DFT results

Task: estimate the r2SCAN+rVV10 result for the NbIr3 (100) (Pm-3m)/YGe3 (010) (Cmcm) interface.
Answer: work of separation per unit area 5.00 J/m^2, shortest interatomic distance across the interface 2.63 angstrom and contact potential Vc 0.438 eV